Computed values

Within hybrid DFT (HSE06), Hf-site Ru (Ru_Hf) in monoclinic hafnia (P2_1/c) (spin magnetic moments of 2 and 3 μB in charge states +2 and +1, respectively) (remark: a lower electronic state was found; the host also self-traps holes; such energies were too low in their lab check) is found to have a vertical optical transition energy for hole ionization at q = +2 of 1.95 eV.
An In atom (bonded to 6 O at 2.12 to 2.22 Å) in amorphous InGaZnO4 cooled from the melt at 270 K/ps (non-defective cell, melt-quench realization 6) was studied in DFT (r2SCAN) (remark: such values missed their lab check, which had only other elements; a learned potential made the glass), where its quadrupole coupling constant C_Q of ¹¹⁵In equals -106 MHz and its asymmetry parameter η of the electric field gradient tensor equals 0.47.
O-site As (As_O) in α-quartz silicon dioxide (spin magnetic moments of 1 and 0 μB in charge states 0 and -1, respectively) was studied in DFT (r2SCAN) (remark: a lower state was found; such energies were too low in their lab check), where its vertical transition energy for radiative electron capture, initial charge state 0 equals 1.38 eV, its vertical optical transition energy for electron ionization at q = -1 equals 3.28 eV, its vertical emission energy for radiative capture of a hole by the defect in charge state -1 equals 3.32 eV and its vertical optical transition energy for hole ionization at q = 0 equals 5.23 eV.
the reaction AlH(hfac)* → AlH* + hfac* on Al-terminated θ-CuAl2(001) (hfac: hexafluoroacetylacetonate) was studied in harmonic transition-state theory on rev-vdW-DF2 (remark: this method missed its lab check on barriers; the surface itself rearranges; the barrier may be too low, as DFT didn't follow the whole path; DFT didn't follow the whole path), where its log10(k_rev/s⁻¹) at 300 °C, per site at unit coverages equals 2.8.
Within HSE06 on r2SCAN geometries, an O atom (bonded to 2 In and 2 Zn; 2.71 Å from the defect) at an O vacancy holding one H (charge +1; as H on metal; the missing O was bonded to 2 In, 1 Ga and 1 Zn; nearest metals Zn at 1.8 Å, In at 2.0 Å, In at 2.1 Å, Ga at 2.8 Å and Ga at 3.5 Å) in amorphous oxide with a metal composition of In:Ga:Zn = 3:1:2 (remark: such values missed their lab check; a learned potential made the glass) is found to have a C_Q(¹⁷O) of 2.00 MHz.
the gas-phase reaction SiCl(CH3)3 + HOSiH2OSiH2OH → Si(CH3)3(OSiH2OSiH2OH) + HCl (second reactant: a molecular model of a pair of neighbouring silanols; surface modeled: silica) was studied in ωB97X-D3(BJ), where its change in entropy from reactants to products at 298 K and 1 bar equals -33.1 J/(mol K) and its ΣZPE(products) − ΣZPE(reactants) equals -8.4 kJ mol⁻¹.
the splitting of a free AlFI2 molecule into neutral AlFI and I fragments was studied in CCSD(T)//ωB97X-D3(BJ) (remark: not checked against measurements), where its 0 K bond dissociation energy equals 3.38 eV.
Within r2SCAN+rVV10, the reaction MoO2(acac)2 → C10H13MoO6* + H* (by C-H scission; MoO2(acac)2 = bis(acetylacetonato)dioxomolybdenum) at a full inhibitor layer of acetic acid (bound by AcOH → C2H3O* + O* + ½ H2; 3.9 per nm²), less one molecule per cell, on clean (110) facet of Mo (1.54 nm² periodic slab model) (remark: not checked against measurements; no path to this product was searched) is found to have a reaction energy before product desorption, relative to the separated reactants of -3.34 eV.